When tetragonal BaFeRhP2 (space group No. 119) is calculated with DFT (LDA), the formation energy is -1.0 eV/atom.
When orthorhombic Ti3B4 (space group No. 71) is calculated with WC (remark: doubtful: it includes the strain energy of another functional's geometry), the formation energy is -1.0 eV/atom.
We ran r2SCAN+rVV10 on tetragonal Cr5S4 (space group No. 87) (remark: not the ground state; doubtful) and found that its formation energy is -0.6 eV/atom.
When Ba5Sb2P2 (space group Cc) is calculated with AM05 (remark: doubtful: it includes the strain energy of another functional's geometry), the formation energy is -1.0 eV/atom.
When orthorhombic ZnGa2GeN4 (space group No. 25) is calculated with DFT-r2SCAN, the formation energy is -0.4 eV/atom.
When rhombohedral Mo2AuC (space group No. 160) is calculated with DFT-PBEsol, the formation energy is 0.0 eV/atom.
When hexagonal WSi2C3 (space group No. 186) is calculated with DFT (LDA), the formation energy is 0.1 eV/atom.
When orthorhombic HfRuVN3 (space group No. 44) is calculated with TM (remark: doubtful: a missing or small moment may come from starting with too little spin, or none), the formation energy is -0.8 eV/atom.
We ran DFT-PBEsol on Hg4S2SeTe (space group Cm) and found that its formation energy is -0.1 eV/atom.
We ran HSE06+D3(BJ) on trigonal Ca2SCl2 (space group No. 164) and found that its formation energy is -2.6 eV/atom.
We ran DFT-r2SCAN on monoclinic ordered SrMg1.5Cd0.5InSn (space group No. 5) and found that its formation energy is -0.5 eV/atom.
We ran r2SCAN+SOC on Zr2TaRh9 (space group P-3m1) and found that its formation energy is -0.7 eV/atom.